[DFT-r2SCAN] K2Be5P4 (space group Cm): magnetic moment = 0.00 Bohr magnetons per atom